First-principles data

MgAu5Zn6 in #71 by DFT-r2SCAN → states at the Fermi level 0.22 per eV per atom
LaY2Ni9 in R-3m by DFT-r2SCAN → states at the Fermi level 0.81 per eV per atom
Mg6Ag5Ga in #65 by DFT-r2SCAN → states at the Fermi level 0.27 per eV per atom
Rh2ZnGa in P4/mmm by DFT-r2SCAN → states at the Fermi level 0.27 per eV per atom
Ca2MnPt3Ge4 in #115 by DFT-r2SCAN → states at the Fermi level 0.42 per eV per atom
Sr2GaSn in #11 by DFT-r2SCAN → states at the Fermi level 0.47 per eV per atom
IrCuGa4 in #141 by DFT-r2SCAN → states at the Fermi level 0.37 per eV per atom
Mg2FeRh5B2 in P4/mbm by DFT-r2SCAN → states at the Fermi level 0.25 per eV per atom
Sr2Cu6GaAl in #166 by DFT-r2SCAN → states at the Fermi level 0.44 per eV per atom
RhIn6Sb2 in #189 by r2SCAN+rVV10 → states at the Fermi level 0.35 per eV per atom
NbRh in P4/mmm by DFT-r2SCAN → states at the Fermi level 0.79 per eV per atom
Sr2PdPtBi4 in #38 by r2SCAN+rVV10 → states at the Fermi level 0.35 per eV per atom
Fe5Si in #164 by DFT-r2SCAN → states at the Fermi level 0.64 per eV per atom
Sr2MgCuZn2 in #72 by DFT-r2SCAN → states at the Fermi level 0.53 per eV per atom
TiTaB3 in #63 by DFT-r2SCAN → states at the Fermi level 0.15 per eV per atom
V8MoCr2 in C2/m by DFT-r2SCAN → states at the Fermi level 1.25 per eV per atom
WCr4Ga in F-43m by DFT-r2SCAN → states at the Fermi level 0.54 per eV per atom
Fe3Ir3Ga2 in Pmmm by DFT-r2SCAN → states at the Fermi level 0.40 per eV per atom
V3(P2O7)2 in #14 by r2SCAN+U → states at the Fermi level 0.48 per eV per atom
Ca2NiSn8 in P4/mmm by DFT-r2SCAN → states at the Fermi level 0.36 per eV per atom
RbKIn2Pb2 in P4mm by DFT-r2SCAN → states at the Fermi level 0.21 per eV per atom
La2Ag12Al5 in R-3m by DFT-r2SCAN → states at the Fermi level 0.43 per eV per atom
Sr4Ir3C5 in C2/m by DFT-r2SCAN → states at the Fermi level 0.38 per eV per atom
NiRh4Ir4 in #139 by DFT-r2SCAN → states at the Fermi level 1.18 per eV per atom
Ni3RhSe6 in R3 by DFT-r2SCAN → states at the Fermi level 0.33 per eV per atom
V3Ru in #71 by DFT-r2SCAN → states at the Fermi level 0.62 per eV per atom
La6IrPt2N in #14 by DFT-r2SCAN → states at the Fermi level 0.83 per eV per atom
Pu5Pt3 in #193 by DFT-r2SCAN → states at the Fermi level 0.86 per eV per atom
Ca2NiPt3Ga4 in #115 by DFT-r2SCAN → states at the Fermi level 0.45 per eV per atom
alpha-AuSe in C2/m by r2SCAN+rVV10 → states at the Fermi level 0.10 per eV per atom
Ba2RhC2 in P-3m1 by DFT-r2SCAN → states at the Fermi level 0.81 per eV per atom
La5Rh2Ag in #140 by DFT-r2SCAN → states at the Fermi level 1.04 per eV per atom